DFT results

formula, system, theory, remark, "change in enthalpy on reaction, ΔH, at 298 K [eV]"
reaction Ru(acac)2(CO)2(g) + 2 SiH(CH3)3(g) → Ru(s) + 2 SiH3OC(CH3)(CHC(CH3)(O))(g) + 7/2 C2H4(g) + CO2(g), acac: acetylacetonate, ωB97M-V with measured sublimation enthalpies, this method missed its lab check, 4.14
the reaction MoH2(EtCp)2(g) + 14 O2(g) → Mo(s) + 14 CO2(g) + 10 H2(g), -, ωB97M-V with measured sublimation enthalpies, this method missed its lab check, -57.31
reaction RhCp(CO)2(g) + 15/2 H2(g) → Rh(s) + 2 CO(g) + 5 CH4(g), -, ωB97M-V with measured sublimation enthalpies, this method missed its lab check, -5.24
reaction 1/2 [RuF5]2(g) + 9/8 Si2H6(g) → RuSi(s) + 5/4 SiF4(g) + 27/8 H2(g), -, ωB97M(2) with measured sublimation enthalpies and rev-vdW-DF2's formation energy of the solid, the same calculation in ωB97M-V missed its lab check, -12.78
reaction 2 Ni(Me-amd)2(g) + SiH3Cl(g) → Ni2Si(s) + 3 HMe-amd(g) + CH3NCCH2(g) + HCN(g) + H2(g) + HCl(g), "HMe-amd: N,N'-dimethylacetamidine, Me-amd: N,N'-dimethylacetamidinate", ωB97M(2) with measured sublimation enthalpies and rev-vdW-DF2's formation energy of the solid, the same calculation in ωB97M-V missed its lab check, 1.02
net deposition reaction Ti(C6H6)2 (g) + 2 SiH2I2 (g) -> TiSi2 (s) + 2 C6H6 (g) + 4 HI (g), -, ωB97M(2) with measured sublimation enthalpies and rev-vdW-DF2's formation energy of the solid, the same calculation in ωB97M-V missed its lab check, 0.53
reaction MoH2Cp2(g) + 2 SiH3CH3(g) → MoSi2(s) + 6 C2H2(g) + 6 H2(g), -, ωB97M-V with measured sublimation enthalpies and rev-vdW-DF2's formation energy of the solid, this method missed its lab check, 11.17
reaction Co(acac)2(g) + 2 SiH3CH3(g) → CoSi2(s) + 4 C2H2(g) + 4 CO(g) + 9 H2(g), acac: acetylacetonate, ωB97M-V with measured sublimation enthalpies and rev-vdW-DF2's formation energy of the solid, this method missed its lab check, 12.88
reaction 6 Al(CH3CH(CH2)CH3)3(g) + Ru(CO)5(g) → RuAl6(s) + 9 CH3CH(CH3)CH3(g) + 9 CH3C(CH2)CH3(g) + 5 CO(g), -, CCSD(T) with measured sublimation enthalpies and rev-vdW-DF2's formation energy of the solid, -, -0.24
reaction Ir(C2H4)2(acac)(g) + 47/2 H2O2(g) → Ir(s) + 9 CO2(g) + 31 H2O(g), acac: acetylacetonate, ωB97M-V with measured sublimation enthalpies, this method missed its lab check, -77.73
reaction 2 RuCl4(g) + 7/3 Si3H8(g) → Ru2Si3(s) + 4 SiCl2(g) + 28/3 H2(g), -, CCSD(T) with measured sublimation enthalpies and rev-vdW-DF2's formation energy of the solid, -, -10.45
reaction NiCp(NO)(g) + 6 SiH2Cl2(g) → NiSi2(s) + CpH(g) + 4 SiHCl3(g) + 7/2 H2(g) + NO(g), -, ωB97M-V with measured sublimation enthalpies and rev-vdW-DF2's formation energy of the solid, this method missed its lab check, -2.08
reaction Ni(CH2CHCH2)Cp(g) + 23 Al(CH3)2Cl(g) → NiAl3(s) + 17/2 AlCp(g) + 23/2 Al(CH3)Cl2(g) + 71/2 H2(g), -, ωB97M-V with measured sublimation enthalpies and rev-vdW-DF2's formation energy of the solid, this method missed its lab check, 23.23
reaction Rh(C2H4)2Cp(g) + 3/2 SiH2Cl2(g) → RhSi(s) + CpH(g) + 1/2 SiCl2(g) + 2 C2H4(g) + 2 HCl(g), -, CCSD(T) with measured sublimation enthalpies and rev-vdW-DF2's formation energy of the solid, -, 0.66
the reaction WOCl4(g) + 7 SiHCl3(g) → WSi2(s) + 4 SiCl4(g) + SiCl3OH(g) + 6 HCl(g), -, ωB97M-V with measured sublimation enthalpies and rev-vdW-DF2's formation energy of the solid, this method missed its lab check, -0.31
reaction Ti(N(CH3)2)3Cp(g) + 3/2 [AlI3]2(g) + 11/2 H2(g) → Al3Ti(s) + 3 CH3NCH2(g) + 5/2 C2H4(g) + 9 HI(g), -, ωB97M(2) with measured sublimation enthalpies and rev-vdW-DF2's formation energy of the solid, the same calculation in ωB97M-V missed its lab check, 14.02
reaction TaCl5(g) + 9/2 SiH4(g) → TaSi2(s) + 5/2 SiCl2(g) + 9 H2(g), -, CCSD(T) with measured sublimation enthalpies and rev-vdW-DF2's formation energy of the solid, -, 1.40
reaction 13 Al(CH3CH(CH2)CH3)3(g) + 3 TiBr4(g) → Ti3Al(s) + 12 Al(CH3CH(CH2)CH3)2Br(g) + 15/2 CH3CH(CH3)CH3(g) + 15/2 CH3C(CH2)CH3(g), -, CCSD(T) with measured sublimation enthalpies and rev-vdW-DF2's formation energy of the solid, -, -2.72
the reaction 7 AlH3(N(CH3)3)(g) + Ta(CH3)3Cl2(g) → Al3Ta(s) + 3 AlH2(CH3)(g) + AlHCl2(g) + 7 N(CH3)3(g) + 7 H2(g), -, ωB97M(2) with measured sublimation enthalpies and rev-vdW-DF2's formation energy of the solid, the same calculation in ωB97M-V missed its lab check, 1.61
reaction Pt(CH3)3Cp(g) + 5/2 SiH2Cl2(g) → PtSi(s) + CpH(g) + 3/2 SiCl2(g) + 3/2 C2H4(g) + 5/2 H2(g) + 2 HCl(g), -, ωB97M(2) with measured sublimation enthalpies and rev-vdW-DF2's formation energy of the solid, the same calculation in ωB97M-V missed its lab check, 2.44
reaction 5/2 [Al(CH3)2Cl]2(g) + 1/2 [RhCl3]2(g) + 3 H2(g) → RhAl(s) + 4 Al(CH3)Cl2(g) + 6 CH4(g), -, ωB97M-V with measured sublimation enthalpies and rev-vdW-DF2's formation energy of the solid, this method missed its lab check, -7.66
reaction Co(tmeda)Cl2(g) + 6 SiHCl3(g) → CoSi(s) + tmeda(g) + 5 SiCl4(g) + 3 H2(g), tmeda: tetramethylethylenediamine, ωB97M-V with measured sublimation enthalpies and rev-vdW-DF2's formation energy of the solid, this method missed its lab check, -1.42
reaction 5 MoO2Br2(g) + 18 SiHCl3(g) + 18 H2(g) → Mo5Si3(s) + 5 SiBr2(g) + 10 SiO(g) + 54 HCl(g), -, ωB97M-V with measured sublimation enthalpies and rev-vdW-DF2's formation energy of the solid, this method missed its lab check, 47.13
reaction NbF5(g) + Si2Cl6(g) + 11/2 H2(g) → NbSi2(s) + 6 HCl(g) + 5 HF(g), -, CCSD(T) with measured sublimation enthalpies and rev-vdW-DF2's formation energy of the solid, -, 6.05
reaction RuH2(PF3)4(g) + Al(CH3)3(g) + 1/2 H2(g) → RuAl(s) + 4 PF3(g) + 3 CH4(g), -, CCSD(T) with measured sublimation enthalpies and rev-vdW-DF2's formation energy of the solid, -, -0.70
reaction IrCp(CO)2(g) + SiHCl3(g) + 3/2 H2(g) → IrSi(s) + CpH(g) + 2 CO(g) + 3 HCl(g), -, ωB97M(2) with measured sublimation enthalpies and rev-vdW-DF2's formation energy of the solid, the same calculation in ωB97M-V missed its lab check, 2.44
the reaction 2 RhH(PF3)4(g) + 9 Al(CH3)3(g) + 7/2 H2(g) → Rh2Al9(s) + 8 PF3(g) + 18 CH3(g) + 9 CH4(g), -, ωB97M-V with measured sublimation enthalpies and rev-vdW-DF2's formation energy of the solid, this method missed its lab check, 24.43
reaction 3 Mo(C6H6)2(g) + 2 SiH3Cl(g) → Mo3Si(s) + 6 C6H6(g) + SiCl2(g) + 3 H2(g), -, CCSD(T) with measured sublimation enthalpies and rev-vdW-DF2's formation energy of the solid, -, -4.98
reaction 3 Ir(CH2CHCH2)(CO)3(g) + 15 SiH2I2(g) → Ir3Si5(s) + 10 SiHI3(g) + 3 CH3CHCH2(g) + 9 CO(g) + 17/2 H2(g), -, ωB97M(2) with measured sublimation enthalpies and rev-vdW-DF2's formation energy of the solid, the same calculation in ωB97M-V missed its lab check, -1.59
reaction Ni(dmap)2(g) + SiHCl3(g) + H2(g) → NiSi(s) + CH3N(CH3)CH2C(CH3)O(g) + CH3CHCH2(g) + CH3NCH2(g) + 3 HCl(g) + H2O(g), dmap: 1-dimethylamino-2-propoxide, ωB97M-V with measured sublimation enthalpies and rev-vdW-DF2's formation energy of the solid, this method missed its lab check, 2.39